Compound	Case	Functional	Remark	Shortest bond from adsorbate Ga to surface Co [Å]
adsorbed GaCl₃ on bare Co(0001)	coverage 1.19 per nm², intact	rev-vdW-DF2	at best metastable, as a reacted form is lower in r2SCAN+rVV10	2.25